First-principles data

Task: estimate the a learned potential, harmonic, on a structure that the potential relaxed and DFT didn't result for E-phase TiNiSi.
Answer: lowest optical phonon at Γ (negative if imaginary) by a learned potential 158 cm⁻¹, highest phonon at Γ without the LO shift by a learned potential 433 cm⁻¹, lowest phonon among the waves that double the cell (negative if imaginary) by a learned potential 101 cm⁻¹, most imaginary phonon (negative, or 0 if there is none) by a learned potential 0 cm⁻¹, top of the phonon spectrum by a learned potential 442 cm⁻¹ and mean phonon frequency by a learned potential 271 cm⁻¹

Task: estimate the a learned potential, harmonic, on a structure that the potential relaxed and DFT didn't result for TlAuS$_2$ (P4/mbm).
Answer: lowest optical phonon at Γ (negative if imaginary) by a learned potential -16 cm⁻¹, highest phonon at Γ without the LO shift by a learned potential 337 cm⁻¹, lowest phonon among the waves that double the cell (negative if imaginary) by a learned potential -11 cm⁻¹, most imaginary phonon (negative, or 0 if there is none) by a learned potential -16 cm⁻¹ and top of the phonon spectrum by a learned potential 367 cm⁻¹

Q: What does PET-MAD, harmonic (on a structure that the potential relaxed and DFT didn't) give for Cs$_2$AuI$_7$ (I4/mmm)?
A: The lowest optical phonon at Γ (negative if imaginary) by a learned potential is -6 cm⁻¹, the highest phonon at Γ without the LO shift by a learned potential is 191 cm⁻¹, the lowest phonon among the waves that double the cell (negative if imaginary) by a learned potential is 6 cm⁻¹ and the top of the phonon spectrum by a learned potential is 192 cm⁻¹.

Q: What does PET-MAD, harmonic (on a structure that the potential relaxed and DFT didn't) give for CuScTi$_2$S$_6$ (R$\bar{3}$) (element: Cu)?
A: The lowest optical phonon at Γ (negative if imaginary) by a learned potential is 40 cm⁻¹, the highest phonon at Γ without the LO shift by a learned potential is 359 cm⁻¹, the lowest phonon among the waves that double the cell (negative if imaginary) by a learned potential is 33 cm⁻¹, the most imaginary phonon (negative, or 0 if there is none) by a learned potential is 0 cm⁻¹, the top of the phonon spectrum by a learned potential is 384 cm⁻¹ and the mean phonon frequency by a learned potential is 207 cm⁻¹.

Task: estimate the PET-OMat, harmonic (on a structure that the potential relaxed and DFT didn't) result for Cs2FeO(PO4) (Ama2).
Answer: lowest optical phonon at Γ (negative if imaginary) by a learned potential 9 cm⁻¹, highest phonon at Γ without the LO shift by a learned potential 1080 cm⁻¹, lowest phonon among the waves that double the cell (negative if imaginary) by a learned potential -19 cm⁻¹, most imaginary phonon (negative, or 0 if there is none) by a learned potential -19 cm⁻¹ and top of the phonon spectrum by a learned potential 1111 cm⁻¹

Task: estimate the a learned potential, harmonic, on a structure that the potential relaxed and DFT didn't result for CsSr$_2$ReO$_6$ (P2$_1$/m).
Answer: lowest optical phonon at Γ (negative if imaginary) by a learned potential -62 cm⁻¹, highest phonon at Γ without the LO shift by a learned potential 850 cm⁻¹, lowest phonon among the waves that double the cell (negative if imaginary) by a learned potential -58 cm⁻¹, most imaginary phonon (negative, or 0 if there is none) by a learned potential -62 cm⁻¹ and top of the phonon spectrum by a learned potential 850 cm⁻¹

Q: What does PET-OMat, harmonic, on a structure that the potential relaxed and DFT didn't give for LuU$_2$N$_3$ (I4/mmm)?
A: The lowest optical phonon at Γ (negative if imaginary) by a learned potential is 32 cm⁻¹, the highest phonon at Γ without the LO shift by a learned potential is 504 cm⁻¹, the lowest phonon among the waves that double the cell (negative if imaginary) by a learned potential is 15 cm⁻¹, the most imaginary phonon (negative, or 0 if there is none) by a learned potential is 0 cm⁻¹, the top of the phonon spectrum by a learned potential is 517 cm⁻¹ and the mean phonon frequency by a learned potential is 261 cm⁻¹.

Q: What does PET-MAD, harmonic (on a structure that the potential relaxed and DFT didn't) give for LaAcAg$_2$As$_4$ (Cm)?
A: The lowest optical phonon at Γ (negative if imaginary) by a learned potential is 48 cm⁻¹, the highest phonon at Γ without the LO shift by a learned potential is 173 cm⁻¹, the lowest phonon among the waves that double the cell (negative if imaginary) by a learned potential is 27 cm⁻¹, the most imaginary phonon (negative, or 0 if there is none) by a learned potential is 0 cm⁻¹, the top of the phonon spectrum by a learned potential is 187 cm⁻¹ and the mean phonon frequency by a learned potential is 109 cm⁻¹.

Q: What does PET-MAD, harmonic, on a structure that the potential relaxed and DFT didn't give for strontium metaphosphate (C2)?
A: The lowest optical phonon at Γ (negative if imaginary) by a learned potential is 79 cm⁻¹, the highest phonon at Γ without the LO shift by a learned potential is 1239 cm⁻¹, the lowest phonon among the waves that double the cell (negative if imaginary) by a learned potential is 15 cm⁻¹ and the top of the phonon spectrum by a learned potential is 1300 cm⁻¹.

Task: estimate the PET-MAD, harmonic (on a structure that the potential relaxed and DFT didn't) result for ordered Cs$_{0.4}$Li$_{0.6}$I (C2/m) (element: Li).
Answer: lowest optical phonon at Γ (negative if imaginary) by a learned potential 28 cm⁻¹, highest phonon at Γ without the LO shift by a learned potential 304 cm⁻¹, lowest phonon among the waves that double the cell (negative if imaginary) by a learned potential 16 cm⁻¹, most imaginary phonon (negative, or 0 if there is none) by a learned potential 0 cm⁻¹, top of the phonon spectrum by a learned potential 323 cm⁻¹ and mean phonon frequency by a learned potential 106 cm⁻¹

Task: estimate the PET-MAD, harmonic, on a structure that the potential relaxed and DFT didn't result for ThTi$_2$N$_4$ (R$\bar{3}$m).
Answer: lowest optical phonon at Γ (negative if imaginary) by a learned potential 118 cm⁻¹, highest phonon at Γ without the LO shift by a learned potential 801 cm⁻¹, lowest phonon among the waves that double the cell (negative if imaginary) by a learned potential 42 cm⁻¹, most imaginary phonon (negative, or 0 if there is none) by a learned potential 0 cm⁻¹, top of the phonon spectrum by a learned potential 802 cm⁻¹ and mean phonon frequency by a learned potential 369 cm⁻¹

Task: estimate the PET-MAD, harmonic (on a structure that the potential relaxed and DFT didn't) result for Ta$_5$Ni$_2$Ge$_3$ (P2$_1$/m).
Answer: lowest optical phonon at Γ (negative if imaginary) by a learned potential 63 cm⁻¹, highest phonon at Γ without the LO shift by a learned potential 301 cm⁻¹, lowest phonon among the waves that double the cell (negative if imaginary) by a learned potential 33 cm⁻¹, most imaginary phonon (negative, or 0 if there is none) by a learned potential 0 cm⁻¹, top of the phonon spectrum by a learned potential 307 cm⁻¹ and mean phonon frequency by a learned potential 167 cm⁻¹

Q: What does PET-MAD, harmonic (on a structure that the potential relaxed and DFT didn't) give for La$_{11}$Hg$_3$N$_5$ (Amm2)?
A: The lowest optical phonon at Γ (negative if imaginary) by a learned potential is 29 cm⁻¹, the highest phonon at Γ without the LO shift by a learned potential is 399 cm⁻¹, the lowest phonon among the waves that double the cell (negative if imaginary) by a learned potential is -27 cm⁻¹, the most imaginary phonon (negative, or 0 if there is none) by a learned potential is -27 cm⁻¹ and the top of the phonon spectrum by a learned potential is 428 cm⁻¹.

Task: estimate the PET-MAD, harmonic (on a structure that the potential relaxed and DFT didn't) result for rhombohedral K₅O₃Rb (R3̄m).
Answer: lowest optical phonon at Γ (negative if imaginary) by a learned potential 26 cm⁻¹, highest phonon at Γ without the LO shift by a learned potential 308 cm⁻¹, lowest phonon among the waves that double the cell (negative if imaginary) by a learned potential 11 cm⁻¹, most imaginary phonon (negative, or 0 if there is none) by a learned potential 0 cm⁻¹, top of the phonon spectrum by a learned potential 311 cm⁻¹ and mean phonon frequency by a learned potential 158 cm⁻¹

Q: What does a learned potential, harmonic, on a structure that the potential relaxed and DFT didn't give for Li2CaBeN2 (R-3m)?
A: The lowest optical phonon at Γ (negative if imaginary) by a learned potential is 241 cm⁻¹, the highest phonon at Γ without the LO shift by a learned potential is 1260 cm⁻¹, the lowest phonon among the waves that double the cell (negative if imaginary) by a learned potential is 82 cm⁻¹, the most imaginary phonon (negative, or 0 if there is none) by a learned potential is 0 cm⁻¹, the top of the phonon spectrum by a learned potential is 1337 cm⁻¹ and the mean phonon frequency by a learned potential is 428 cm⁻¹.

Q: What does PET-MAD, harmonic (on a structure that the potential relaxed and DFT didn't) give for calcium peroxide (Immm)?
A: The lowest optical phonon at Γ (negative if imaginary) by a learned potential is 237 cm⁻¹, the highest phonon at Γ without the LO shift by a learned potential is 897 cm⁻¹, the lowest phonon among the waves that double the cell (negative if imaginary) by a learned potential is 110 cm⁻¹, the most imaginary phonon (negative, or 0 if there is none) by a learned potential is 0 cm⁻¹, the top of the phonon spectrum by a learned potential is 915 cm⁻¹ and the mean phonon frequency by a learned potential is 327 cm⁻¹.